r2SCAN+rVV10 run on a single Os adatom on Cu(110) (remark: this method missed its lab check on barriers; the adatom is metastable, as it's lower once it enters or rearranges the surface) finished: barrier for exchange with a surface atom = 0.314 eV
r2SCAN+rVV10 run on single W adatom on the Al(111) surface alloy with 25 at.% Pt in the outermost layer (remark: not checked against measurements; the adatom is metastable, as it's lower once it enters or rearranges the surface; it may sink or react before it hops; a lower route may have been missed; the added element's arrangement is assumed) finished: barrier for exchange with a surface atom = 0.130 eV
DFT (PBEsol) run on single V adatom on the Rh(110) surface (remark: the same calculation in r2SCAN+rVV10 missed its lab check on barriers; the adatom is metastable, as it's lower once it enters or rearranges the surface; a lower route may have been missed; functionals disagree on its spin) finished: barrier for exchange with a surface atom = 0.308 eV